[DFT (PBE)] CuGaSSe [P3m1], (11-20) facet, 5.9 Å thick film: ionisation energy = 5.17 eV
[DFT (PBEsol)] SnGe [P-3m1], (10-10) surface, 3.7 Å film, hydrogen-capped: ionisation energy = 4.46 eV